First-principles data

When Sb incorporated on the Se sublattice (Sb_Se) in rhombohedral Pb2SSe (R-3m) (1 in 7) is calculated with PBE, the lattice parameter along the a axis is 4.330 Å, the unit-cell parameter c is 21.24 Å, the average of the 6 shortest interatomic distances from the doping site is 3.111 Å and the relative change in mean atomic volume is 0.160 %.